Simulation summary

bare (0001) face of ruthenium, reaction SiMe2(NMe2)2 → SiMe2(NMe2)* + NMe2* (SiMe2(NMe2)2 = bis(dimethylamino)dimethylsilane), 1.01 nm² cell
functional: r²SCAN+rVV10
remark: not checked against measurements
ΔE, separated reactants → adsorbed products: -2.41 eV